Computed values

According to r2SCAN+rVV10, I-adsorbed Ge(100) (θ = 3.1 I/nm², clean starting surface: p(2×2), buckled dimers) (1.28 nm² cell) (remark: from a provisional projection) has a mean ICOHP in the starting surface of the germanium–germanium back bonds that remain intact, surface Ge subsequently bonded to 1 added I of -4.86 eV and a back-bond strength as mean ICOHP after modification, intact Ge–Ge bonds of surface Ge bonded to 1 added I of -4.86 eV.